First-principles data

| Formula | Case | Method | Remark | Energy of the proposed path's top above the adsorbed reactant [eV] |
|---|---|---|---|---|
| reaction Ru(Me-amd)2(CO)2* → Ru(Me-amd)2(CO)* + CO* on Ru(10-15) precovered with 5.9 Si per nm² | 1.69 nm² cell, Me-amd: N,N'-dimethylacetamidinate | RPBE//rev-vdW-DF2 | an adsorbed state may be short-lived; no saddle, as the path falls straight to the products; the reactant is unbound in this method, so this means little; the top lies below the separated reactants or products | -0.31 |
| the reaction Zr(cyclo[CCHCHCHCH])(CH3)2(Cp)* → Zr(CH3)2(Cp)* + cyclo[CCHCHCHCH]* on Al-terminated D023-ZrAl3(110) | - | optB88-vdW//rev-vdW-DF2 | the same calculation in rev-vdW-DF2 missed its lab check; no saddle was found on the path | 0.28 |